[r²SCAN+rVV10] (0001)-oriented wurtzite Al₀.₆₇Sc₀.₃₃N between shorted (111)-oriented platinum electrodes, film 8 cation layers thick, zigzag-chain ordering of the rarer cation, fcc Pt coherently strained to the film, abrupt monodomain model, top electrode's interface-facing metal layer fully substituted by Ti, P pointing toward the bottom interface (remark: not checked against measurements; an electrode reconstructed): ΔΦBn at the top interface vs. the unmodified interface = -1.33 eV
[LDA on r²SCAN+rVV10 geometries] a shorted capacitor of wurtzite Al0.67Sc0.33N (0001) between Mo(110) electrodes, 8 cation planes thick, ordered alloy with zigzag chains of the rarer cation, bcc Mo strained to fit the film, abrupt single-domain model, with Nb in place of the metal of the electrode's first plane at its top interface, polarized away from the top interface (remark: not checked against measurements): ΔΦBn at the top interface vs. the unmodified interface = -0.32 eV